Calculated properties

Formula & Symmetry & System & Functional & Remark & ΔP$_{min}$, lowest principal value of the transition-state elastic dipole tensor less the orientational average of the ground-state one (P > 0 for expansion) [eV] & Middle eigenvalue of ΔP = P$_{saddle}$ − ⟨P$_{ground}$ state⟩, with ⟨ ⟩ the average over orientations (positive for lattice expansion) [eV] & Highest principal value of the activation elastic dipole tensor (saddle point minus orientation-averaged ground state, positive for expansion) [eV] \\
\hline
zinc-blende GaAs & F-43m & F migration by the interstitial mechanism, path: the lowest for long-range travel, charge -1 & DFT (PBEsol) & the same calculation in r2SCAN missed its lab check & -4.6 & 2.9 & 2.9 \\
aluminum nitride (AlN) & - & migration of the S$_\text{N}$–V$_\text{N}$ pair, path: the lowest for long-range travel within one plane, charge +2 & r2SCAN meta-GGA & the pair may not be bound; a rival form or path lies close; a doubtful electronic state; not checked against measurements & -5.7 & 2.5 & 12.9 \\
4H-silicon carbide & - & diffusion of interstitial Cl, path: the lowest for long-range travel within one plane, charge +1 & r2SCAN meta-GGA & not checked against measurements & -19.8 & 3.7 & 25.9 \\
β-silicon nitride & P6$_{3}$/m & diffusion of interstitial P, path: the lowest for long-range travel along one line, charge -1 & r2SCAN meta-GGA & not checked against measurements & -12.9 & 0.7 & 4.4 \\
HfZrO4 & Pc & C migration by the interstitial mechanism, an ordered alloy, path: the lowest for long-range travel along one line, charge +4 & r2SCAN meta-GGA & a rival form or path lies close; not checked against measurements & -10.4 & -8.1 & 6.0 \\
monoclinic zirconium dioxide & P2$_{1}$/c & diffusion of interstitial K, path: the lowest for long-range travel along one line, charge +1 & DFT (PBEsol) & a rival form or path lies close; not checked against measurements & -1.8 & 13.9 & 16.0 \\
Mo & Im-3m & H migration by the interstitial mechanism, path: the lowest for long-range travel & DFT (PBEsol) & this method missed its lab check & -2.4 & -0.2 & 2.9 \\
theta-TaN & P-6m2 & Ge migration by the vacancy mechanism, path: the lowest for long-range travel within one plane, on Ta's site, paired with a vacancy of Ta & RPBE & a rival form or path lies close; not checked against measurements & 4.4 & 7.5 & 11.3 \\
bixbyite indium(III) oxide & Ia$\bar{3}$ & migration of the La$_\text{In}$–V$_\text{In}$ pair, path: the lowest for long-range travel, charge -3 & HSE06 hybrid DFT & a rival form or path lies close; not checked against measurements & -2.5 & 4.6 & 10.9 \\
gold (Au) & - & diffusion of interstitial H, path: the lowest for long-range travel & r2SCAN meta-GGA & the same calculation in PBEsol missed its lab check & -0.7 & -0.2 & -0.2 \\
α-tantalum metal & - & diffusion of interstitial H, path: the lowest for long-range travel & RPBE & the same calculation in PBEsol missed its lab check & -1.3 & 0.5 & 1.4 \\
zinc blende SiGe & - & diffusion of interstitial Li, an ordered alloy, path: the lowest for long-range travel, charge +1 & HSE06 hybrid DFT & a rival form or path lies close; not checked against measurements & -0.5 & 2.5 & 2.5 \\
monoclinic HfO2 & P21/c & Au migration by the interstitial mechanism, path: the lowest for long-range travel, charge +3 & r2SCAN meta-GGA & a rival form or path lies close; not checked against measurements & -0.9 & 12.6 & 18.5 \\
zinc(II) oxide (ZnO) & - & migration of the Ti$_\text{Zn}$–V$_\text{Zn}$ pair, path: the lowest for long-range travel within one plane, charge 0 & DFT (PBEsol) & a rival form or path lies close; not checked against measurements & -15.5 & -5.3 & -4.0 \\
α-quartz silicon dioxide & P3$_{2}$21 & diffusion of interstitial Ca, path: the lowest for long-range travel along one line, charge +2 & r2SCAN meta-GGA & not checked against measurements & -3.0 & -0.6 & 4.9 \\
zinc-blende AlAs & F-43m & Si migration by the vacancy mechanism, path: the lowest for long-range travel, on Al's site, paired with a vacancy of Al, charge -2 & DFT (PBEsol) & not checked against measurements & -3.5 & -2.7 & 3.4 \\